Calculated properties

We ran r²SCAN ΔSCF on r²SCAN+rVV10 geometries on a C atom (bonded to 3 H and N; one of 6 alike) of gaseous tris(dimethylamido)(isopropyl)tin (Sn(iPr)(NMe2)3) (isolated, in vacuum) and found that its vacuum-referenced C 1s core-level binding energy calibrated against one experimental peak is 290.79 eV, its C 1s BE shift from C with 4 bonded H neighbors in CH4 vapor is -0.05 eV, its C 1s initial-state shift vs. C bound to 4 H in CH4(g) is 0.85 eV and its electronic relaxation part of the carbon 1s XPS shift, referenced to C attached to 4 H in CH4 vapour is -0.90 eV.
We ran PBEsol ΔSCF on r²SCAN+rVV10 geometries on a C atom (bonded to H and 2 C; one of 4 alike) of intact adsorbed MgCp2 on uncovered (111) face of iridium (adsorption density 0.98 nm⁻²) (remark: its lab check passed, but had no case like this; partly dissociated, with a bond stretched by over 18%) and found that its C 1s core-electron binding energy (CEBE) from EF on a scale anchored to one measured line is 283.89 eV.
When a C atom (in C2H5Zn; bonded to 2 H, C and Zn) of the adsorbed product of the step O-SiMe3* + ZnEt2 → O-ZnEt* + SiMe3Et (earlier: SiMe3(NMe2) binds at O-H and loses NMe2 as HNMe2) on hydroxylated α-cristobalite SiO2(101) (single silanols, 4.9 OH/nm²) (adsorption density 0.61 nm⁻²) is calculated with PBEsol ΔSCF on r²SCAN+rVV10 geometries (remark: its lab check passed, but had no case like this; the product may have lower forms), the binding energy Eb of the carbon 1s level with respect to the vacuum level of the surface without adsorbates (calibrated to one measured line) is 289.85 eV.
We ran r²SCAN ΔSCF on r²SCAN+rVV10 geometries on a C atom (in CH3AlCl; bonded to 3 H and Al) of reacted AlMeCl2 (split into CH3AlCl (on Ru) and Cl (on Al and Ru)) on bare RuAl(110) (coverage 1.00 per nm²) (remark: its lab check passed, but had no case like this; other products may be lower) and found that its C 1s core-electron binding energy (CEBE) from EF on a scale anchored to one measured line is 283.09 eV.
We ran PBEsol ΔSCF on r²SCAN+rVV10 geometries on a C atom (bonded to 2 O and C, and to Mo of the surface) of intact adsorbed EtCOOH on uncovered (110) face of molybdenum (adsorption density 0.89 nm⁻²) (remark: its lab check passed, but had no case like this) and found that its C 1s core-electron binding energy (CEBE) from EF on a scale anchored to one measured line is 286.64 eV.
When a C atom (in C5H5Co; bonded to H, 2 C and Co; one of 5 alike) of reacted CoCp(CO)2 (split into C5H5Co (on Si and Ti), CO (on Ti) and CO (on Si and Ti)) on bare TiSi2 (001) substrate (C54 phase) (adsorption density 0.64 nm⁻²) is calculated with RPBE ΔSCF on r²SCAN+rVV10 geometries (remark: its lab check passed, but had no case like this; the thin slab distorts; the surface is metastable, as it has a lower form; other products may be lower), the C 1s core-electron binding energy (CEBE) from EF on a scale anchored to one measured line is 284.43 eV.
We ran r²SCAN ΔSCF on r²SCAN+rVV10 geometries on a C atom (in C6H6N; bonded to H and 2 C, and to Ru of the surface; C-C 1.43 to 1.44 Å, C-surface Ru 2.17 Å; one of 3 alike) of the adsorbed product of the step aniline → NHPh* + H* (aniline dissociates at a bond to H) on bare Ru(0001) (coverage 0.99 per nm²) (remark: its lab check passed, but had no case like this; the product may have lower forms) and found that its C 1s core-electron binding energy (CEBE) from EF on a scale anchored to one measured line is 284.20 eV.
When a C atom (in C9H24HfN3; bonded to 3 H and N; one of 3 alike) of the adsorbed product of the step O-H* + Hf(NEtMe)4 → O-Hf(NEtMe)3* + HNEtMe on (-111)-oriented monoclinic HfO2 after surface hydroxylation (2.3 × 10¹⁴ terminal and 2.3 × 10¹⁴ bridging OH groups/cm²) (adsorption density 0.76 nm⁻²) is calculated with r²SCAN ΔSCF on r²SCAN+rVV10 geometries (remark: its lab check passed, but had no case like this; the product may have lower forms), the binding energy Eb of the carbon 1s level with respect to the vacuum level of the surface without adsorbates (calibrated to one measured line) is 290.67 eV.
When a C atom (in C9H10O2Ru; bonded to H, 2 C and Ru; one of 5 alike) of reacted RuCpEt(CO)2 (inserted into a surface Si-N bond) on a-Si3N4 surface at coverages of 4.3 nm⁻² for NH2 and 4.3 nm⁻² for NH (adsorption density 0.86 nm⁻²) is calculated with HSE06 ΔSCF on r²SCAN+rVV10 geometries (remark: its lab check passed, but had no case like this; one small patch, and a learned potential made the glass; the surface is metastable, as it has a lower form; other products may be lower), the binding energy Eb of the carbon 1s level with respect to the vacuum level of the surface without adsorbates (calibrated to one measured line) is 288.61 eV.
We ran r²SCAN ΔSCF on r²SCAN+rVV10 geometries on a C atom (bonded to 3 H and Si; one of 3 alike) of intact adsorbed SiMe3Cl on amorphous Al2O3 surface with F at an areal density of 7.2 atoms/nm² (adsorption density 0.90 nm⁻²) (remark: its lab check passed, but had no case like this; one small patch, and a learned potential made the glass; the surface is metastable, as it has a lower form) and found that its binding energy Eb of the carbon 1s level with respect to the vacuum level of the surface without adsorbates (calibrated to one measured line) is 290.31 eV.
When a C atom (bonded to 3 H and C; one of 8 alike) of gaseous tetrakis(diethylamido)zirconium (Zr(NEt2)4) (isolated, in vacuum) is calculated with r²SCAN ΔSCF on r²SCAN+rVV10 geometries (remark: its lab check passed, but lacked some of these elements), the vacuum-referenced C 1s core-level binding energy calibrated against one experimental peak is 289.95 eV, the C 1s BE shift from C with 4 bonded H neighbors in CH4 vapor is -0.89 eV, the C 1s initial-state shift vs. C bound to 4 H in CH4(g) is 0.09 eV and the electronic relaxation part of the carbon 1s XPS shift, referenced to C attached to 4 H in CH4 vapour is -0.98 eV.
We ran RPBE ΔSCF on r²SCAN+rVV10 geometries on a C atom (bonded to 3 H and N; one of 2 alike) of intact adsorbed HNMe2 on bare TiN(100) (coverage 0.86 per nm²) (remark: its lab check passed, but had no case like this; the hole is probably overscreened in this small cell) and found that its C 1s core-electron binding energy (CEBE) from EF on a scale anchored to one measured line is 287.03 eV.
When a surface C atom (bonded to 4 C; 1.8 Å below the surface's top heavy atom; one of 8 alike) of diamond(100)-(2×1), with one H on each dimer atom is calculated with r²SCAN ΔSCF on r²SCAN+rVV10 geometries, the vacuum-referenced C 1s core-level binding energy calibrated against one experimental peak is 287.98 eV.
When a C atom (in C3H9Si; bonded to 3 H and Si; one of 3 alike) of the adsorbed product of the step O-H* + SiMe3(NMe2) → O-SiMe3* + HNMe2 on 4H-SiC(0001):OH (all top Si atoms singly terminated) (adsorption density 1.02 nm⁻²) is calculated with r²SCAN ΔSCF on r²SCAN+rVV10 geometries (remark: its lab check passed, but had no case like this; an idealized termination; the product may have lower forms), the binding energy Eb of the carbon 1s level with respect to the vacuum level of the surface without adsorbates (calibrated to one measured line) is 288.92 eV, the C 1s chemical shift referenced to the substrate's own C 1s line is 1.27 eV, the initial-state contribution to the substrate-referenced carbon 1s binding-energy shift is -0.51 eV and the screening component of the substrate-referenced carbon 1s binding-energy shift is 1.78 eV.
We ran RPBE ΔSCF on r²SCAN+rVV10 geometries on a C atom (bonded to 3 H and Al, and to Al of the surface) of intact adsorbed AlMe3 on pristine NiAl(110) (adsorption density 1.08 nm⁻²) (remark: its lab check passed, but had no case like this) and found that its C 1s core-electron binding energy (CEBE) from EF on a scale anchored to one measured line is 283.44 eV.
We ran r²SCAN ΔSCF on r²SCAN+rVV10 geometries on a C atom (bonded to H, 2 C and Pt; one of 4 alike) of gaseous (1,5-cyclooctadiene)dimethylplatinum (PtMe2(cod)) (isolated, in vacuum) (remark: its lab check passed, but lacked some of these elements) and found that its vacuum-referenced C 1s core-level binding energy calibrated against one experimental peak is 290.15 eV, its C 1s BE shift from C with 4 bonded H neighbors in CH4 vapor is -0.69 eV, its C 1s initial-state shift vs. C bound to 4 H in CH4(g) is 1.10 eV and its electronic relaxation part of the carbon 1s XPS shift, referenced to C attached to 4 H in CH4 vapour is -1.79 eV.
When a C atom (in C4H10Al; bonded to 2 H, C and Al; one of 2 alike) of reacted AlEt3 (split into C4H10Al (on Si) and C2H5 (on Si)) on bare Si(100), with buckled dimers (p(2×2)) (coverage 0.85 per nm²) is calculated with HSE06 ΔSCF on r²SCAN+rVV10 geometries (remark: its lab check passed, but had no case like this; other products may be lower), the binding energy Eb of the carbon 1s level with respect to the vacuum level of the surface without adsorbates (calibrated to one measured line) is 288.12 eV.
When a C atom (bonded to 3 H and C) of gaseous ethanol (EtOH) (isolated molecule) is calculated with r²SCAN ΔSCF on r²SCAN+rVV10 geometries, the vacuum-referenced C 1s core-level binding energy calibrated against one experimental peak is 290.73 eV, the C 1s BE shift from C with 4 bonded H neighbors in CH4 vapor is -0.11 eV, the C 1s initial-state shift vs. C bound to 4 H in CH4(g) is 0.23 eV and the electronic relaxation part of the carbon 1s XPS shift, referenced to C attached to 4 H in CH4 vapour is -0.34 eV.
We ran HSE06 ΔSCF on r²SCAN+rVV10 geometries on a C atom (in C2F3O2; bonded to 2 O and C) of the adsorbed product of the step OH* + CF3COOH → O2CCF3* + H2O on OH-terminated anatase TiO2(001) (4.7 terminal OH nm⁻²) (adsorption density 0.78 nm⁻²) (remark: its lab check passed, but had no case like this; the real surface's full reconstruction is left out; the product may have lower forms; less sure, as electrons probably drifted into a level that the hole pulls down) and found that its binding energy Eb of the carbon 1s level with respect to the vacuum level of the surface without adsorbates (calibrated to one measured line) is 294.89 eV.